First-principles data

Q: What does r2SCAN+rVV10//rev-vdW-DF2 give for MoNCl2(ad) → MoNCl(ad) + Cl(ad) on β-Mo2N(001) (Mo/N-terminated) (remark: this method puts whole depositions too far uphill)?
A: The reaction energy for separately adsorbed reactants and products is -0.24 eV.

Q: What does DFT (r2SCAN) give for vacancy-compensated Si-doped rocksalt AlN (Si on 18.8% and vacancies on 6.25% of all cation sites) (unstressed, disorder represented by a single Al36Si9N48 quasirandom cell) (remark: the same calculation in r2SCAN+rVV10 missed its lab check)?
A: The total energy relative to the wurtzite structure is 383.6 meV per formula unit.

Task: estimate the DFT (r2SCAN) result for a Ga atom (bonded to 4 O; 3.65 Å from the defect) at an O vacancy holding one H (charge +1; as H on metal; the missing O was bonded to 2 Ga and 2 Zn; nearest metals Ga at 1.8 Å, Zn at 2.1 Å, Ga at 2.4 Å, Zn at 2.6 Å and Ga at 3.4 Å) in amorphous Ga-Zn mixed oxide with a molar Ga-to-Zn ratio of 2:1 (remark: such values missed their lab check; a learned potential made the glass).
Answer: C_Q(⁷¹Ga) 17.4 MHz and electric field gradient asymmetry parameter 0.54

Task: estimate the PBE0-D3(BJ)//ωB97X-D3(BJ) result for the gas-phase ion-pair formation e⁻ + BF3(OH2) → BF2(OH2)⁺ + F⁻ + e⁻ (remark: not checked against measurements).
Answer: reaction threshold energy from thermochemistry at 0 K 9.75 eV